Simulation summary

crystal, symmetry, system, method, result
Zr₆GaSi, "Pm3̄, no. 200", at the lattice parameters of Nb₆GaSi, DFT (r2SCAN), phonon-limited resistivity at 300 K 63.0 μΩ cm
LaPdAs, "P6₃/mmc, no. 194", -, hybrid DFT (HSE06), volume 22.3 Å³/atom